Calculated properties

With r2SCAN+rVV10 on rev-vdW-DF2 geometries, we obtain for an ordered monolayer of the carboxylic acid C13H10O2 (R-COOH → RCOO* + H*, R = biphenyl-4-yl, H* on a surface anion) on bare monoclinic HfO2(-111) (4.58 molecules per nm², 2 per cell) (remark: this kind of calculation missed its lab check; such changes were mostly too negative) a change in work function on coating (the step in the vacuum level, with no band bending) of -2.14 eV.

With rev-vdW-DF2, we obtain for an ordered monolayer of the thiol C12H10S (R-SH → RS* + H*, R = biphenyl-4-yl, H* on a surface anion) on adsorbate-free anatase TiO2(101) (grafting density 2.58 molecules/nm², 1 per simulation cell) (remark: this kind of calculation missed its lab check; such changes were mostly too negative) a change in work function on coating (the step in the vacuum level, with no band bending) of -0.42 eV.

Calculations on an ordered monolayer of the phosphonic acid C11H23O3P (R-PO(OH)2 → RPO3H* + ½ H2, R = undec-10-enyl) on bare Mo(110) substrate (grafting density 4.09 molecules/nm², 2 per simulation cell) with rev-vdW-DF2 (remark: this kind of calculation missed its lab check; such changes were mostly too negative) yield a change in work function on coating of -2.29 eV.

Calculations on an ordered monolayer of the thiol C10H5F17S (R-SH → RS* + H*, R = 1H,1H,2H,2H-perfluorodecyl, H* on a surface anion) on clean (0001) facet of α-phase Al2O3 (grafting density 2.56 molecules/nm², 1 per simulation cell) with BEEF-vdW on rev-vdW-DF2 geometries (remark: this kind of calculation missed its lab check; such changes were mostly too negative) yield a change in work function on coating (the step in the vacuum level, with no band bending) of 0.13 eV.

Calculations on an ordered monolayer of the thiol C18H38S (R-SH → RS* + ½ H2, R = octadecyl) on bare Au(111) substrate (grafting density 3.92 molecules/nm², 2 per simulation cell) with rev-vdW-DF2 (remark: this kind of calculation missed its lab check; without the metal adatoms that real thiolates bind; such changes were mostly too negative; without the herringbone reconstruction) yield a change in work function on coating of -1.46 eV.

Calculations on an ordered monolayer of the phosphonic acid C18H39O3P (R-PO(OH)2 → RPO3H* + ½ H2, R = octadecyl) on bare Ta(110) substrate (grafting density 3.72 molecules/nm², 2 per simulation cell) with optB88-vdW on rev-vdW-DF2 geometries (remark: this kind of calculation missed its lab check; such changes were mostly too negative; noisy by about 0.05 eV) yield a change in work function on coating of -2.31 eV.

With r2SCAN+rVV10 on rev-vdW-DF2 geometries, we obtain for an ordered monolayer of the phosphonic acid C10H6F17O3P (R-PO(OH)2 → RPO3* + H2, R = 1H,1H,2H,2H-perfluorodecyl) on bare Cu(100) substrate (grafting density 2.25 molecules/nm², 1 per simulation cell) (remark: this kind of calculation missed its lab check; such changes were mostly too negative) a change in work function on coating of 1.44 eV.

With rev-vdW-DF2, we obtain for an ordered monolayer of the phosphonic acid C6H7O3P (R-PO(OH)2 → RPO3H* + ½ H2, R = phenyl) on bare W(110) substrate (grafting density 4.04 molecules/nm², 2 per simulation cell) (remark: this kind of calculation missed its lab check; such changes were mostly too negative) a change in work function on coating of -3.02 eV.

Calculations on an ordered monolayer of the phosphonic acid C18H39O3P (R-PO(OH)2 → RPO3* + H2, R = octadecyl) on bare TiN(100) surface (grafting density 3.74 molecules/nm², 1 per simulation cell) with rev-vdW-DF2 (remark: this kind of calculation missed its lab check; such changes were mostly too negative) yield a change in work function on coating of 0.63 eV.

With optB88-vdW on rev-vdW-DF2 geometries, we obtain for an ordered monolayer of the phosphonic acid C6H7O3P (R-PO(OH)2 → RPO3H* + ½ H2, R = phenyl) on bare Ru(0001) (3.17 molecules per nm², 1 per cell) (remark: this kind of calculation missed its lab check; such changes were mostly too negative; noisy by about 0.05 eV) a change in work function on coating of -2.47 eV.

With optB88-vdW on rev-vdW-DF2 geometries, we obtain for an ordered monolayer of the thiol C12H26S (R-SH → RS* + H*, R = dodecyl, H* on a surface anion) on bare monoclinic WO3(001) (1.84 molecules per nm², 1 per cell) (remark: this kind of calculation missed its lab check; such changes were mostly too negative; protons moved, so the layer isn't quite the equation's product) a change in work function on coating (the step in the vacuum level, with no band bending) of -1.21 eV.

With optB88-vdW on rev-vdW-DF2 geometries, we obtain for an ordered monolayer of the sulfonic acid C4H10O3S (R-SO3H → RSO3* + H*, R = butyl, H* on a surface anion) on bare Cu2O(111) (3.23 molecules per nm², 1 per cell) (remark: this kind of calculation missed its lab check; such changes were mostly too negative; a non-stoichiometric surface may be more stable; includes a rearrangement of the surface) a change in work function on coating (the step in the vacuum level, with no band bending) of -0.85 eV.

Calculations on an ordered monolayer of the thiol C6H6S (R-SH → RS* + H*, R = phenyl, H* on a surface anion) on clean monoclinic ZrO2(-111) (grafting density 4.51 molecules/nm², 2 per simulation cell) with r2SCAN+rVV10 on rev-vdW-DF2 geometries (remark: this kind of calculation missed its lab check; such changes were mostly too negative; protons moved, so the layer isn't quite the equation's product) yield a change in work function on coating (the step in the vacuum level, with no band bending) of -0.99 eV.

Calculations on an ordered monolayer of the alkene C13H26 (Si-H* + R-CH=CH2 → Si-CH2CH2R*, R = undecyl) on Si(111), with one H on each top Si atom (3.13 molecules per nm², 2 per cell) with optB88-vdW on rev-vdW-DF2 geometries (remark: this kind of calculation missed its lab check; such changes were mostly too negative) yield a change in work function on coating (the step in the vacuum level, with no band bending) of -0.61 eV.

Calculations on an ordered monolayer of the silanetriol C4H12O3Si (O-H* + R-Si(OH)3 → O-Si(OH)2R* + H2O, R = butyl) on α-quartz SiO2(0001) with 9.7 geminal silanols per nm² (4.87 molecules per nm², 1 per cell) with rev-vdW-DF2 (remark: this kind of calculation missed its lab check; such changes were mostly too negative; the silanes aren't cross-linked; includes a rearrangement of the surface) yield a change in work function on coating (the step in the vacuum level, with no band bending) of -1.43 eV.

Calculations on an ordered monolayer of the phosphonic acid C12H27O3P (R-PO(OH)2 → RPO3H* + ½ H2, R = dodecyl) on bare Ir(111) substrate (grafting density 5.24 molecules/nm², 1 per simulation cell) with rev-vdW-DF2 (remark: this kind of calculation missed its lab check; such changes were mostly too negative) yield a change in work function on coating of -2.80 eV.